Calculated properties

We ran r2SCAN on TaW3Mo8 (space group Immm) and found that its formation enthalpy is -0.05 eV atom⁻¹.
When BaMg2P2 (space group Fddd) is calculated with r2SCAN+rVV10, the elastic stiffness constant C44 is 4.7 GPa, the elastic stiffness constant C55 is 34.9 GPa and the elastic stiffness constant C66 is 28.3 GPa.
When Au6Cu (space group R-3m, No. 166) is calculated with r2SCAN, the electronic density of states N(EF) with SO coupling is 0.28 per eV per atom.
We ran r2SCAN on Ir3MgCa2 (space group P63/mmc, No. 194) and found that its optical dielectric constant (real part, 633 nm) is -4.6 and its imaginary part of the relative permittivity at 633 nm is 14.